formula, space group, theory, computed band gap [eV]
In2ZrI6, R-3, rev-vdW-DF2, 1.34